Calculated properties

With PET-OMat-S (machine-learned potential), we obtain for Si substituting for Ge (site 3 of 3) in Ca2NbPt3Ge4 in C222 (1 in 12) a substitution energy of -0.27 eV.
Calculations on the (110) surface of Ru4Ir4Co in I4/mmm (11.3 Å film) with DFT-PBEsol yield a density of states within about 0.2 eV of the Fermi level of 1.229 states/eV per atom.
With DFT-PBEsol, we obtain for YSc2Te4 in C2/m a lowest optical phonon at the zone centre (negative if imaginary) of 69.95 cm⁻¹.
Calculations on FeCo<sub>4</sub>Pd<sub>3</sub> in #6 with DFT-PBEsol yield a density of states within about 0.4 eV of the Fermi level of 1.042 states/eV per atom, a spin polarisation near the Fermi level of -67.35 % and a largest spin moment on one atom of 2.832 μB.
Calculations on Si<sub>7</sub>Ge<sub>4</sub>Sn<sub>3</sub> in #8 with PBE0-1/3 yield a calculated widest gap near the Fermi level of 2.114 eV and a calculated gap between filled and empty levels of 2.114 eV.
With DFT-HSE06, we obtain for the (110) surface of BaAgSbSe3 in P21/m (11.3 Å film) an ionization potential of 4.68 eV.
Calculations on a (110) slab of FeAlO<sub>4</sub> in #109 (thickness t = 8.7 Å) with DFT-r2SCAN (remark: not the ground state) yield a net magnetic moment of 0.50 μB per atom.
With DFT-r2SCAN, we obtain for Rh<sub>3</sub>PtGa<sub>2</sub> in #10 a lattice constant a of 4.540 Å, a lattice constant b of 2.847 Å and a lattice constant c of 6.552 Å.
Calculations on BiSb<sub>3</sub>S<sub>6</sub> in #11 with DFT-HSE06 yield a calculated band gap of 1.15 eV.
Calculations on ZrSn<sub>2</sub>Se<sub>6</sub> in #148 with rVV10 (remark: doubtful: it relaxed to a cell whose proportions differ from the given one's by over 8%) yield a bulk modulus of 34 GPa.
With DFT-HSE06, we obtain for a (010) slab of Ca<sub>2</sub>PdAu in #11 (thickness t = 6.7 Å) a density of states within about 0.2 eV of the Fermi level of 0.497 states/eV per atom.
Calculations on a neutral Sc-on-Al antisite in ScMnAl in Imma (36-atom cell, from the pure elements) with DFT-r2SCAN (remark: doubtful: the cells may be in different spin or electronic states, so their differences needn't come from the stated change) yield a formation energy of -3.06 eV.
With DFT-PBEsol, we obtain for a (110) slab of Pt<sub>3</sub>Ag<sub>2</sub> in #139 (thickness t = 5.9 Å) a density of states within about 0.2 eV of the Fermi level of 1.202 states/eV per atom.
With r2SCAN+rVV10, we obtain for Ni<sub>2</sub>AgSn<sub>4</sub> in #12 a density of states within about 0.4 eV of the Fermi level of 0.339 states/eV per atom.
With HISS, we obtain for a (100) slab of KEuPdO<sub>3</sub> in #12 (thickness t = 12.6 Å) a largest spin moment on one atom of 5.971 μB.
Calculations on a sulfur-on-arsenic substitution (S<sub>As</sub>) (site 2 of 2) in Ga<sub>6</sub>P<sub>3</sub>As<sub>2</sub>Sb in #8 (substituted fraction x = 1/6) with DFT-r2SCAN yield a lattice constant a of 13.29 Å, a lattice constant b of 3.987 Å, a lattice constant c of 11.28 Å, a mean distance from the doped site to its 4 nearest neighbours of 2.470 Å and a change in volume per atom of 0.543 %.
With DFT-HSE06, we obtain for a neutral missing oxygen atom (V<sub>O</sub>) (2-fold site) in Rb<sub>3</sub>NaRu<sub>2</sub>O<sub>8</sub> in #164 (cell size N<sub>atoms</sub> = 42) a calculated widest gap near the Fermi level of 2.366 eV, a calculated gap between filled and empty levels of 2.366 eV, a net spin moment of the cell of 12 μB and a largest spin moment on one atom of 1.037 μB.
Calculations on Co<sub>8</sub>Ga in #139 with PET-OMat-S (machine-learned potential) yield a volume of 11.2 Å³ per atom.
With r2SCAN+rVV10, we obtain for a neutral tellurium-on-lead antisite defect (Te<sub>Pb</sub>) in Pb<sub>2</sub>CdTe<sub>3</sub> in #71 (30-atom simulation cell, with respect to the elemental phases) (remark: doubtful: it includes the strain energy of another functional's geometry) a formation energy of 2.00 eV.
Calculations on an indium-on-palladium substitution (In<sub>Pd</sub>) (11-fold site) in Pd<sub>2</sub>Si in #157 (substituted fraction x = 1/18) with MACE-MPA-0 (machine-learned potential) yield a substitution energy of 1.40 eV.
Calculations on a neutral hydrogen interstitial (H<sub>i</sub>) in WMo<sub>15</sub> in #65 (32-atom simulation cell, W-rich chemical potentials) with optPBE-vdW (remark: doubtful: it includes the strain energy of another functional's geometry) yield a formation energy of 0.81 eV.
With DFT-PBEsol, we obtain for Ba<sub>5</sub>ZnIn<sub>2</sub> in #55 (remark: without LO-TO splitting) a highest zone-center phonon frequency of 121 cm⁻¹.
With DFT-r2SCAN, we obtain for the (10-10) surface of MgFe2 in P63/mmc (4.1 Å film) a net magnetic moment of 1.83 μB per atom.
Calculations on HfZrTiS6 in Cm with PET-OMat-S+D3(BJ) (machine-learned potential) yield a lowest optical phonon at the zone centre (negative if imaginary) of -46.04 cm⁻¹.
With DFT-r2SCAN, we obtain for a (110) slab of V<sub>3</sub>CoNi<sub>2</sub> in #123 (thickness t = 7.1 Å) a mean distance to the nearest neighbour of 2.411 Å, a distance between the film's outermost nuclei of 5.391 Å and a shortest distance between two atoms of 2.356 Å.
Calculations on a (010) slab of InGa<sub>3</sub>N<sub>2</sub>Sb<sub>2</sub> in #8 (thickness t = 5.7 Å) with DFT-HSE06 yield a calculated smallest direct gap of 1.290 eV.
With DFT-PBEsol, we obtain for a neutral cadmium-on-zinc antisite defect (Cd<sub>Zn</sub>) (site 2 of 2) in CdHgZn<sub>2</sub>S<sub>4</sub> in #6 (cell size N<sub>atoms</sub> = 32) a calculated widest gap near the Fermi level of 0.757 eV and a calculated gap between filled and empty levels of 0.757 eV.
With DFT-HSE06, we obtain for Si substituting for Bi (site 2 of 2) in SrPdBi2O6 in R3 (1 in 8) a calculated widest gap near the Fermi level of 1.154 eV, a calculated gap between filled and empty levels of 0.233 eV, a net spin moment of the cell of 1 μB and a largest spin moment on one atom of 0.230 μB.
Calculations on a (100) slab of RbKMgH<sub>4</sub> in #107 (thickness t = 4.1 Å) with DFT-HSE06 yield a calculated band gap of 3.52 eV.
Calculations on the (11-20) surface of HfZrN in P3m1 (14.5 Å film) with r2SCAN+SOC (remark: doubtful: it includes the strain energy of another functional's geometry) yield a surface energy of 2.19 J/m².
Calculations on a rhodium-on-cobalt substitution (Rh<sub>Co</sub>) (8-fold site) in Co<sub>3</sub>Ga<sub>2</sub>Ge<sub>2</sub> in #71 (16.7% Rh doping) with N12 yield a density of states within about 0.4 eV of the Fermi level of 0.552 states/eV per atom, a spin polarisation near the Fermi level of -0.54 %, a net spin moment of the cell of 1.352 μB and a largest spin moment on one atom of 0.366 μB.
With optB88-vdW, we obtain for a (100) slab of Mg<sub>2</sub>Pd<sub>2</sub>In<sub>3</sub> in #12 (thickness t = 13.7 Å) (remark: doubtful: it includes the strain energy of another functional's geometry) a surface energy of 0.98 J/m².